rhombohedral Ba$_{3}$Bi$_{2}$Te$_{2}$S$_{4}$ [No. 166] | r2SCAN + spin-orbit coupling (remark: The undoped crystal's own electrons and holes change the coefficient by 10 μV/K or more up to 10¹⁸ per cm³ at 300 K, up to 10¹⁹ at 600 K and up to 10²⁰ at 900 K, and the second set's often at heavier doping and lower temperature too. Those values, of which some even have their sign reversed, hang on the gap, and on giving electrons and holes the same relaxation time. r2SCAN usually makes a gap too narrow. HSE06 gives these bands a gap of 0.33 eV) | S$_{undoped}$(300 K) with DOS scattering: -319 μV K⁻¹ | S$_{undoped}$(600 K) with DOS scattering: -214 μV K⁻¹ | S$_{undoped}$(900 K) with DOS scattering: -161 μV K⁻¹
Ba3SrCa2Te6 [C2/m] | HSE06 + spin-orbit coupling | S$_{undoped}$(900 K) with DOS scattering: -149 μV K⁻¹
rhombohedral Sb$_{4}$Se$_{3}$ [No. 166] | HSE06 + spin-orbit coupling | S$_{undoped}$(300 K) with DOS scattering: 97 μV K⁻¹ | S$_{undoped}$(600 K) with DOS scattering: 59 μV K⁻¹ | S$_{undoped}$(900 K) with DOS scattering: 35 μV K⁻¹
orthorhombic Ag$_{2}$GeTeS$_{2}$ [No. 44] | r2SCAN + spin-orbit coupling (remark: The undoped crystal's own electrons and holes change the coefficient by 10 μV/K or more up to 10¹⁸ per cm³ at 600 K and up to 10¹⁹ at 900 K, and the second set's often at heavier doping and lower temperature too. Those values, of which some even have their sign reversed, hang on the gap, and on giving electrons and holes the same relaxation time. r2SCAN usually makes a gap too narrow. HSE06 gives these bands a gap of 0.97 eV) | S$_{undoped}$(300 K) with DOS scattering: -690 μV K⁻¹ | S$_{undoped}$(600 K) with DOS scattering: -346 μV K⁻¹ | S$_{undoped}$(900 K) with DOS scattering: -232 μV K⁻¹
Ga8SbAs7 [F-43m] | HSE06 + spin-orbit coupling | S$_{undoped}$(600 K) with DOS scattering: -684 μV K⁻¹ | S$_{undoped}$(900 K) with DOS scattering: -450 μV K⁻¹
ZrS2 [R-3m] | r2SCAN + spin-orbit coupling (remark: The undoped crystal's own electrons and holes change the coefficient by 10 μV/K or more up to 10¹⁸ per cm³ at 900 K, and the second set's often at heavier doping and lower temperature too. Those values hang on the gap, and on giving electrons and holes the same relaxation time. r2SCAN usually makes a gap too narrow. HSE06 gives these bands a gap of 1.58 eV) | S$_{undoped}$(600 K) with DOS scattering: -469 μV K⁻¹ | S$_{undoped}$(900 K) with DOS scattering: -279 μV K⁻¹
Ag2MgSiTe4 [I-42m, no. 121] | HSE06 + spin-orbit coupling | S$_{undoped}$(600 K) with DOS scattering: -879 μV K⁻¹ | S$_{undoped}$(900 K) with DOS scattering: -543 μV K⁻¹
BaAg2SiSe2S2 [C2] | r2SCAN + spin-orbit coupling | S$_{undoped}$(600 K) with DOS scattering: -516 μV K⁻¹ | S$_{undoped}$(900 K) with DOS scattering: -315 μV K⁻¹